Q: What does GGA-PBEsol give for the (10-10) surface of Ni3Sn in P63/mmc (13.6 Å film)?
A: The surface energy per unit area is 1.59 J/m^2.

Task: estimate the MACE-MPA-0 (machine-learned potential) result for Na₂CdGeO₄(100) surface in I4̄, No. 82 (5.1 Å film).
Answer: surface energy per unit area 0.73 J/m^2

Task: estimate the r²SCAN result for Cs₄BeP₂(112̄0) surface in R3̄m, No. 166 (6.0 Å film).
Answer: surface energy per unit area 0.18 J/m^2

Q: What does GGA-PBEsol give for Pd₅Ag(010) surface in Cmmm, No. 65 (11.7 Å film)?
A: The surface energy per unit area is 1.93 J/m^2.

Task: estimate the r²SCAN result for Ba₂SrS₃(010) surface in Immm, No. 71 (9.3 Å film).
Answer: surface energy per unit area 0.38 J/m^2

Q: What does HSE give for Zr₂N(101̄0) surface in P3̄m1, No. 164 (8.5 Å film) (remark: doubtful: it includes the strain energy of another functional's geometry)?
A: The surface energy per unit area is 2.46 J/m^2.

Q: What does DFT-LDA give for Ba₂IrAuGe(110) surface in P4/nmm, No. 129 (6.5 Å film) (remark: doubtful: it includes the strain energy of another functional's geometry)?
A: The surface energy per unit area is 0.87 J/m^2.

Task: estimate the vdW-DF3-opt2 result for Ta₃Mo(110) surface in Fm3̄m, No. 225 (9.2 Å film) (remark: doubtful: it includes the strain energy of another functional's geometry).
Answer: surface energy per unit area 2.72 J/m^2

Q: What does HSE12 give for RhCu₅(101̄0) surface in R32, No. 155 (7.6 Å film) (remark: doubtful: it includes the strain energy of another functional's geometry)?
A: The surface energy per unit area is 1.64 J/m^2.

Task: estimate the GGA-PBEsol result for HfNb₂Mo₈(001) surface in C2/m, No. 12 (13.7 Å film).
Answer: surface energy per unit area 3.35 J/m^2

Q: What does vdW-DF-cx give for Ca₂NiWO₆(010) surface in P2₁/c, No. 14 (8.3 Å film) (remark: doubtful: it includes the strain energy of another functional's geometry)?
A: The surface energy per unit area is 1.63 J/m^2.

Task: estimate the GGA-PBEsol result for ZrCoSi(100) surface in P4/nmm, No. 129 (16.7 Å film).
Answer: surface energy per unit area 2.52 J/m^2